Computed values

DFT (PBEsol) gives Al$_2$InTi$_3$ (P4/mmm) an electronic density of states near the Fermi level (within about 0.2 eV) of 0.867 states/eV per atom, an arithmetic mean of the Voigt and Reuss shear moduli of 69.90 GPa, a VRH Young's modulus of 174.7 GPa, a C11 of 211.4 GPa, a C12 of 59.87 GPa and a C13 of 82.58 GPa.
PET-MAD-S 1.6 (machine-learned potential) gives InZnSr$_4$ (P4/mmm) an arithmetic mean of the Voigt and Reuss shear moduli of 13.47 GPa, a VRH Young's modulus of 32.21 GPa, a C11 of 37.44 GPa, a C12 of 6.32 GPa, a C13 of 10.79 GPa and a C33 of 28.40 GPa.
r2SCAN meta-GGA gives In4PAsSb2 (R3m) a cell volume per atom of 31.1 Å^3/atom.
WC predicts that Na4GaI2Cl3 (Cm) (remark: doubtful: it includes the strain energy of another functional's geometry) has a mixing energy relative to Na$_4$GaI$_5$ and Na$_4$GaCl$_5$ in the C2/m structure of 25.47 meV per atom.
DFT (PBEsol) predicts that Ta$_2$O$_5$ (Cmmm) ((010) biaxial strain, ε = +1.6%) has a strain energy E$_s$ of 11.11 meV per atom and a ⟨σ$_∥$⟩ (tension positive) of 7.876 GPa.
HSE06 hybrid DFT predicts that AlGaY$_2$C (P4/mmm) has an electronic density of states near the Fermi level (within about 0.2 eV) of 0.181 states/eV per atom, an arithmetic mean of the Voigt and Reuss shear moduli of 72.82 GPa, a VRH Young's modulus of 174.9 GPa, a C11 of 201.6 GPa, a C12 of 11.71 GPa and a C13 of 67.05 GPa.
PET-OMAD-S (machine-learned potential) predicts that TiLuGe$_4$ (Amm2) has a frequency of the lowest Γ-point optical mode (negative values denote imaginary frequencies) of 81.70 cm-1.
HSE06 hybrid DFT gives IrCu2 (C2/m) an electronic density of states near the Fermi level (within about 0.2 eV) of 0.622 states/eV per atom.
DFT (PBEsol) predicts that Zn$_2$Cd$_2$SeTe$_3$ (P$\bar{4}$m2) (remark: doubtful) has a total (electronic + ionic) dielectric constant of 12.5.
HSE06 hybrid DFT gives Au$_5$V (P2/m) ((001) biaxial strain, ε = +1.5%) an electronic density of states near the Fermi level (within about 0.4 eV) of 0.275 states/eV per atom, a largest on-site spin moment of 2.679 μB, a strain energy E$_s$ of 2.702 meV per atom and a ⟨σ$_∥$⟩ (tension positive) of 1.658 GPa.
HSE06 hybrid DFT gives La2Ru2Zn (Immm) a cell volume per atom of 21.3 Å^3/atom.
HSE06 hybrid DFT predicts that Bi$_2$GeS (I$\bar{4}$2d) has a computed band gap E$_g$ of 0.00 eV.
r2SCAN meta-GGA predicts that stannite SnZnAg$_2$S$_4$ ((001) biaxial strain, ε = +1%) has a strain energy E$_s$ of 0.832 meV per atom and a ⟨σ$_∥$⟩ (tension positive) of 0.577 GPa.
HSE06 hybrid DFT predicts that Ge2Sn5Si (Cmm2) (+1.5% biaxial strain in the (001) plane) has a cell volume per atom of 32.1 Å^3/atom.
DFT (PBEsol) predicts that LuKFr$_2$I$_6$ (Fm$\bar{3}$m) has an electron effective mass of 0.89 m₀.
DFT (PBEsol) predicts that AgPN2 (I-42d) has a C13 of 165.0 GPa, a C33 of 274.0 GPa, a C44 of 104.7 GPa, an isotropic Poisson ratio (VRH) of 0.317, a longitudinal wave velocity of the polycrystalline aggregate of 6.978 km s⁻¹ and an isotropic aggregate V$_S$ of 3.614 km s⁻¹.
MACE-MPA-0 (machine-learned potential) predicts that AuBaSiGe$_2$ (I4mm) has a cell volume per atom of 22.8 Å^3/atom.
PET-OMAD-S (machine-learned potential) gives Mg$_2$SrO$_3$ (Immm) a bulk modulus of 119 GPa.
BEEF-vdW predicts that KrH2 (P42/mnm) has a computed min. direct gap of 8.168 eV.
r2SCAN0 predicts that Y2CN2O2 (P-3m1) (+2.25% shear strain between [11-20] and [1-100]) has a computed band gap E$_g$ of 6.08 eV.
r2SCAN meta-GGA gives MgTi$_2$ (Cmcm) a crystal density of 3.608 g/cm³, a mean nearest-neighbour (NN) spacing of 2.863 Å, an a of 2.961 Å, a lattice parameter b of 15.18 Å, a lattice parameter c of 4.917 Å and a ⟨d⟩ from the Mg site to its 12 NNs of 2.972 Å.
r2SCAN meta-GGA predicts that GaPt$_2$Ca$_2$ (Immm) (in the unit cell of Ca$_2$Pt$_2$Sn) has a frequency of the lowest Γ-point optical mode (negative values denote imaginary frequencies) of 67.55 cm-1, a λ$_{ep}$ of 0.377 and an electron mean free path λ (300 K) of 8.200 nm.
GW (G₀W₀@HSE06) gives AuRbICl (R3m) a computed band gap E$_g$ of 6.20 eV.
HSE06 hybrid DFT predicts that AlSrSiN$_3$ (P2$_1$) has a computed band gap E$_g$ of 4.62 eV.
GAM gives MnPdLaGe$_2$ (I$\bar{4}$m2) ((110) biaxial strain, ε = -1%) a cell volume per atom of 19.8 Å^3/atom.
DFT (PBEsol) gives Sr2CoCu (R3m) (remark: without LO-TO splitting) a maximum zone-center phonon frequency (no LO-TO splitting) of 239 cm-1.
DFT (PBEsol) gives Ba2TiMn3As4O2 (Fmmm) (remark: not the ground state) a formation energy from the elements of -1.12 eV/atom.
rMGGAC predicts that ordered AlP$_{0.75}$As$_{0.25}$ (R3m) has a m$_h$* (harmonic average over directions) of 0.416 m₀.
HSE06 hybrid DFT predicts that Sr6As3P (Cm) (remark: doubtful: it relaxed to a cell whose proportions differ from the given one's by over 8%) has a formation energy from the elements of -1.21 eV/atom.
DFT-LDA predicts that MnFe7N2 (I4/mmm) (remark: not the ground state) has an electronic density of states near the Fermi level (within about 0.2 eV) of 1.211 states/eV per atom, a spin polarisation near the Fermi level of -29.31 % and a largest on-site spin moment of 2.951 μB.
r2SCAN+D3(BJ) predicts that CaIn2TiO6 (R3) (remark: doubtful: it includes the strain energy of another functional's geometry) has a formation energy from the elements of -2.59 eV/atom.
r2SCAN+SOC gives MoZrN$_2$ (P$\bar{6}$) a cell volume per atom of 11.7 Å^3/atom.